First-principles data

With DFT-r2SCAN, we obtain for the (001) facet of tetragonal NbZn in P4/mmm, no. 123 a surface formation energy of 2.1 J/m2.
With DFT-r2SCAN, we obtain for the (111) facet of orthorhombic BNbNi in Cmcm, no. 63 (no spin) a surface formation energy of 2.7 J/m2.
Calculations on the (151) facet of orthorhombic MgScTl in Cmmm, no. 65 with DFT-r2SCAN yield a surface formation energy of 1.0 J/m2.
Calculations on the (01-12) facet of geikielite (MgO$_3$Ti) in R-3, no. 148 with DFT-r2SCAN yield a surface formation energy of 1.3 J/m2.
With DFT-r2SCAN, we obtain for the (110) facet of B2 InY a surface formation energy of 0.9 J/m2.
Calculations on the (101) facet of orthorhombic C$_2$MoY in Pnma, no. 62 with DFT-r2SCAN yield a surface formation energy of 1.6 J/m2.
Calculations on the (010) facet of orthorhombic BaSi in Cmcm, no. 63 with DFT-PBE yield a surface formation energy of 0.2 J/m2.
Calculations on the (112) facet of tetragonal B$_2$CCeRu$_2$ in I4/mmm, no. 139 with DFT-r2SCAN yield a surface formation energy of 1.6 J/m2.